First-principles data

an adlayer of dmap on Ni/Si-terminated NiSi(010) (axes b < a < c) (1.16 nm² cell, dmap: 1-dimethylamino-2-propoxide) was studied in RPBE//rev-vdW-DF2 (remark: not checked against measurements), where its average formation energy per adsorbate at a coverage of 0.9 nm⁻², relative to gas-phase CH4, H2O, NH3 and H2 equals 5.02 eV, its average formation energy per adsorbate at a coverage of 1.7 nm⁻², relative to gas-phase CH4, H2O, NH3 and H2 equals 5.36 eV, its average formation energy per adsorbate at a coverage of 2.6 nm⁻², relative to gas-phase CH4, H2O, NH3 and H2 equals 5.47 eV, its average formation energy per adsorbate at a coverage of 3.5 nm⁻², relative to gas-phase CH4, H2O, NH3 and H2 equals 5.80 eV and its average formation energy per adsorbate at a coverage of 4.3 nm⁻², relative to gas-phase CH4, H2O, NH3 and H2 equals 6.31 eV.
Within r2SCAN ΔSCF on r2SCAN+rVV10 geometries, a C atom (bonded to 2 O and C, and to Mo of the surface) of intact adsorbed acetic acid on adsorbate-free Mo (110) facet (surface coverage 0.89 nm⁻²) is found to have an E_B(C 1s) (E_F = 0, calibrated to one experimental line) of 286.59 eV.
Within transition-state theory on rev-vdW-DF2//r2SCAN+rVV10 (no better than guessing on published processes), the initial uptake of pentakis(dimethylamido)tantalum after the inhibitor (dimethylamino)trimethylsilane (100 Pa; a full layer wherever it stays) on bare W(110) versus methylated amorphous SiO2 (a model of SiOCH), with 2.8 Si-CH3 and 1.4 OH per nm² (precursor at 10 Pa) (remark: this method missed its lab check on sticking probabilities; first steps on ideal surfaces, not a film's selectivity; one patch of a glass that a learned potential made; the slab may have a lower form; this approach missed its lab check on selectivity; uptake on W(110) is rough) is found to have a log10[uptake rate on W(110) / uptake rate on SiOCH] at 150 °C of -29.5, a log10[uptake rate on W(110) / uptake rate on SiOCH] at 250 °C of -24.7 and a log10[uptake rate on W(110) / uptake rate on SiOCH] at 350 °C of -21.4.
Within PBEsol (partly with r2SCAN force constants) + T-matrix and Boltzmann transport, an In_Si center in β-silicon nitride (charge state -3, off-site In (interstitial–vacancy-like), free-carrier scattering neglected, directionally averaged) (remark: the same calculation in r2SCAN missed its lab check on dopants that give free carriers; the defect's scattering is probably a little low; rough, as it's largely extrapolated to long waves; this method makes the pure crystal's conductivity far too high) is found to have a lattice part of the thermal conductivity at 300 K with 1 × 10²¹ defects per cm³ of 16.3 W m⁻¹ K⁻¹.
Within LAK on r2SCAN geometries, an In atom (with a share of the trapped electrons; neighbours O at 2.15, 2.21, 2.32, 2.44 and 2.62 Å; nearest metal Ga at 2.66 Å; 1.79 Å from the defect) at an O vacancy (charge 0; the missing O was bonded to 3 In and 1 Ga; nearest metals Ga at 1.5 Å, In at 1.8 Å, In at 2.4 Å, In at 3.3 Å and Ga at 3.3 Å) in amorphous oxide of In and Ga in the atomic ratio 3:1 (remark: such values missed their lab check, which had only other elements; a learned potential made the glass; the sign means little, as η is near 1) is found to have a QCC C_Q for In-115 of -261 MHz and an electric-field-gradient (EFG) asymmetry η of 0.92.
the gas-phase dissociative ionization e⁻ + BH(OtBu) → B(OtBu) + H⁺ + 2 e⁻ was studied in r2SCAN-D4//ωB97X-D3(BJ) (remark: not checked against measurements), where its thermochemical threshold at 0 K equals 16.19 eV.
Within DFT-HSE06, interstitial H in ZnTe (F-43m) is found to have a nearest-neighbour H–Te distance, charge state +1 of 1.69 Å and a nearest-neighbour H–Zn distance, charge state -1 of 1.70 Å.
Within RPBE//rev-vdW-DF2, the WCl6 + Si → WCl5 + SiCl reaction with all species adsorbed on W(110) (remark: the path may rise further; only an estimate, as no saddle converged) is found to have an activation energy relative to the separately adsorbed reactants of 0.40 eV.
Within DFT-r2SCAN, an O atom (bonded to 1 In and 2 Ga; 3.23 Å from the defect) at an O vacancy holding two H (charge +2; as one H on metal and a hydroxyl; the missing O was bonded to 2 Ga and 1 Zn; nearest metals Ga at 1.7 Å, Zn at 1.9 Å, Ga at 2.5 Å, Ga at 3.1 Å and In at 3.5 Å) in amorphous In-Ga-Zn oxide (In:Ga:Zn = 1:3:2) (remark: not checked against measurements; a learned potential made the glass; without the cell's charged background, about 0.2 eV higher per unit of positive charge; with the core hole its sign may differ) is found to have an initial-state chemical shift of the O 1s binding energy from its mean in the defect-free film of -0.03 eV and an O 1s binding energy shift without final-state effects, relative to the same atom in the absence of the defect of 0.05 eV.
Within DFT-HSE06, interstitial O2 in amorphous In-Zn-O (In:Zn = 1:2) (at a site beside a void where it rests at charge 0 as a triplet O2 molecule, with O bonded to In at 2.52 Å, In at 2.55 Å, and O bonded to Zn at 2.49 Å) (remark: a learned potential made the glass; not checked against measurements, and a related check on crystals missed; one site in one model) is found to have a (−1/0) charge transition level below the CBM of 0.78 eV.
An N atom (in C6H18N3Si; bonded to 2 C and Si; N-C 1.42 to 1.46 Å, N-Si 1.81 Å) of reacted SiH(NMe2)3 (split into C6H18N3Si (on Ru) and H (on Ru)) on bare RuAl(110) surface (surface coverage 1.00 nm⁻²) was studied in RPBE ΔSCF on r2SCAN+rVV10 geometries (remark: its lab check passed, but had no case like this; other products may be lower), where its E_B(N 1s) (E_F = 0, calibrated to one experimental line) equals 398.15 eV.
Within HSE06 on r2SCAN geometries, an In atom (bonded to 6 O; 3.87 Å from the defect) at interstitial H (charge -1; as H on metal; nearest metals Ga at 1.8 Å, Zn at 1.8 Å, Zn at 2.0 Å, Ga at 2.7 Å and In at 3.5 Å) in amorphous InGaZnO4 quenched at 270 K/ps (remark: such values missed their lab check, which had only other elements; a learned potential made the glass; usually not the lowest form at this charge) is found to have a QCC C_Q for In-115 of 195 MHz.